With r2SCAN, we obtain for Ba2CeTcO6 (space group Fm-3m) a field gradient Vzz (Ba) of 0.039 ×10²¹ V/m², a field gradient's asymmetry (Ba) of 0.00, a quadrupole coupling size (Ba) of 0.224 MHz, a highest NQR line (Ba) of 0.112 MHz, a field gradient Vzz (Tc) of 0.092 ×10²¹ V/m² and a field gradient's asymmetry (Tc) of 0.00.
Calculations on CaLa2HfO6 (space group R3) with r2SCAN yield a field gradient Vzz (Ca) of 1.75 ×10²¹ V/m², a field gradient's asymmetry (Ca) of 0.00, a quadrupole coupling size (Ca) of 1.72 MHz, a highest NQR line (Ca) of 0.369 MHz, a field gradient Vzz (Hf) of 7.41 ×10²¹ V/m² and a field gradient's asymmetry (Hf) of 0.00.